Simulation summary

C2H2* → 2 CH* on W(110) by harmonic transition-state theory on RPBE//rev-vdW-DF2 → log₁₀ of the forward rate constant kf (s⁻¹) at 200 °C 2.2, log₁₀ of the forward rate constant kf (s⁻¹) at 300 °C 4.2, log₁₀ of the forward rate constant kf (s⁻¹) at 400 °C 5.6, log10 of the backward rate constant in site⁻¹ s⁻¹ at 300 °C and unit coverages 0.9, log10 of the reactive sticking coefficient at 300 °C 0.0
the reaction acac* + HCOOH* → Hacac* + HCOO* on Ru(0001), Hacac: acetylacetone (enol), acac: acetylacetonate by harmonic transition-state theory on r2SCAN+rVV10//rev-vdW-DF2 (remark: the same calculation in rev-vdW-DF2 missed its lab check on barriers) → log10(kf/s⁻¹) at 200 °C, per site at unit coverages 13.0, log10(kf/s⁻¹) at 300 °C, per site at unit coverages 13.1, log10(kf/s⁻¹) at 400 °C, per site at unit coverages 13.1, log10 of the backward rate constant in site⁻¹ s⁻¹ at 300 °C and unit coverages 8.9
reaction CHCCHCHCC* + O* → CCCHCHCC* + OH* on the Mo(110) surface by harmonic transition-state theory on r2SCAN+rVV10//rev-vdW-DF2 (remark: the same calculation in rev-vdW-DF2 missed its lab check on barriers) → log10(kf/s⁻¹) at 200 °C, per site at unit coverages -6.1, log10(kf/s⁻¹) at 300 °C, per site at unit coverages -2.7, log10(kf/s⁻¹) at 400 °C, per site at unit coverages -0.3, log10 of the backward rate constant in site⁻¹ s⁻¹ at 300 °C and unit coverages 7.4
the reaction CH3O* → CH3* + O* on Ni(111) by harmonic transition-state theory on optB88-vdW//rev-vdW-DF2 (remark: the same calculation in rev-vdW-DF2 missed its lab check on barriers) → log₁₀ of the forward rate constant kf (s⁻¹) at 200 °C -0.2, log₁₀ of the forward rate constant kf (s⁻¹) at 300 °C 2.1, log₁₀ of the forward rate constant kf (s⁻¹) at 400 °C 3.8, log10 of the backward rate constant in site⁻¹ s⁻¹ at 300 °C and unit coverages -0.4
elementary step CH3NC* + * → CH2NC* + H* on Ir(111) by harmonic transition-state theory on RPBE//rev-vdW-DF2 → log₁₀ of the forward rate constant kf (s⁻¹) at 200 °C -1.7, log₁₀ of the forward rate constant kf (s⁻¹) at 300 °C 0.4, log₁₀ of the forward rate constant kf (s⁻¹) at 400 °C 1.9, log10 of the backward rate constant in site⁻¹ s⁻¹ at 300 °C and unit coverages 4.6
elementary step CHNH2* → CNH2* + H* over the silicon-terminated (021) facet of C49-phase TiSi2 (axis convention a < c < b) by harmonic transition-state theory on rev-vdW-DF2 (remark: this method missed its lab check on barriers) → log₁₀ of the forward rate constant kf (s⁻¹) at 200 °C 5.6, log₁₀ of the forward rate constant kf (s⁻¹) at 300 °C 6.9, log₁₀ of the forward rate constant kf (s⁻¹) at 400 °C 7.8, log10 of the backward rate constant in site⁻¹ s⁻¹ at 300 °C and unit coverages 7.1
I atom transfer from adsorbed AlI2 to the Al-terminated Al3Ti(110) surface, leaving AlI* by harmonic transition-state theory on optB88-vdW//rev-vdW-DF2 (remark: the same calculation in rev-vdW-DF2 missed its lab check on barriers) → log₁₀ of the forward rate constant kf (s⁻¹) at 200 °C 9.9, log₁₀ of the forward rate constant kf (s⁻¹) at 300 °C 10.3, log₁₀ of the forward rate constant kf (s⁻¹) at 400 °C 10.6, log10 of the backward rate constant in site⁻¹ s⁻¹ at 300 °C and unit coverages 12.7
reaction SiOCH(CH2N(CH3)2)(CH3)* → dmap* + Si* on Si-terminated NiSi2(111), dmap: 1-dimethylamino-2-propoxide by harmonic transition-state theory on RPBE//rev-vdW-DF2 (remark: no saddle was found on the path) → log₁₀ of the forward rate constant kf (s⁻¹) at 200 °C 12.5, log₁₀ of the forward rate constant kf (s⁻¹) at 300 °C 12.7, log₁₀ of the forward rate constant kf (s⁻¹) at 400 °C 12.9, log10 of the backward rate constant in site⁻¹ s⁻¹ at 300 °C and unit coverages 6.2
acac-release step SiH2OC(CH3)(CHC(CH3)(O))* ⟶ acac* + SiH2* at the Rh(211) surface, acac: acetylacetonate by harmonic transition-state theory on optB88-vdW//rev-vdW-DF2 (remark: the same calculation in rev-vdW-DF2 missed its lab check on barriers; the barrier may be too low, as DFT didn't follow the whole path) → log₁₀ of the forward rate constant kf (s⁻¹) at 200 °C 6.0, log₁₀ of the forward rate constant kf (s⁻¹) at 300 °C 7.4, log₁₀ of the forward rate constant kf (s⁻¹) at 400 °C 8.4, log10 of the backward rate constant in site⁻¹ s⁻¹ at 300 °C and unit coverages 6.7
reaction Co(Me-amd)2* → Co(CH3NC(CH2)NCH3)(Me-amd)* + H* on Si-terminated CoSi2(111), Me-amd: N,N'-dimethylacetamidinate by harmonic transition-state theory on r2SCAN+rVV10//rev-vdW-DF2 (remark: the same calculation in rev-vdW-DF2 missed its lab check on barriers; may be bound too weakly, as this method favours another spin) → log₁₀ of the forward rate constant kf (s⁻¹) at 200 °C 8.1, log₁₀ of the forward rate constant kf (s⁻¹) at 300 °C 8.9, log₁₀ of the forward rate constant kf (s⁻¹) at 400 °C 9.4, log10 of the backward rate constant in site⁻¹ s⁻¹ at 300 °C and unit coverages 5.3, log10 of the reactive sticking coefficient at 300 °C 0.0
elementary step CH2C(N)CH2O* + * → CH2C(CH2)N* + O* on Cu(111) by harmonic transition-state theory on RPBE//rev-vdW-DF2 → log₁₀ of the forward rate constant kf (s⁻¹) at 200 °C 1.3, log₁₀ of the forward rate constant kf (s⁻¹) at 300 °C 3.4, log₁₀ of the forward rate constant kf (s⁻¹) at 400 °C 4.9, log10 of the backward rate constant in site⁻¹ s⁻¹ at 300 °C and unit coverages 7.8